1. Mo2TiSi6 in C222: PET-MAD-S 1.6 (machine-learned potential) ΔEf -0.46 eV atom⁻¹
2. IrAg2Co3 in P2/m: SevenNet-l3i5 (machine-learned potential) ΔEf 0.35 eV atom⁻¹
3. AgNa3Cl3Br in Pm-3m: vdW-DF-cx ΔEf -1.62 eV atom⁻¹
4. GaAlY6C2 in Fm-3m: HSE06 hybrid DFT ΔEf -0.60 eV atom⁻¹
5. MgK2GeSe4 in I-42m: DFT-LDA ΔEf -0.97 eV atom⁻¹
6. SnTaNbO6 in Cm: OFR2 ΔEf -2.46 eV atom⁻¹
7. Co3RhAs4 in Pm: optB88-vdW ΔEf -0.19 eV atom⁻¹
8. HgAuCsTe2 in Cmme: vdW-DF-cx ΔEf -0.46 eV atom⁻¹